| Compound | System | Functional | Remark | Average ΔE_seg per solute relative to the lowest-energy bulk site in CuAl2 (negative values favor segregation) [eV] |
|---|---|---|---|---|
| F at the asymmetric 31° grain boundary (-5 -3 4)/(-3 2 1) in θ-CuAl2 | lowest-energy decoration found, 3.63 solute atoms per nm² | RPBE | not checked against measurements; the solute changed the boundary's structure; may depend on the cell's size | -0.63 |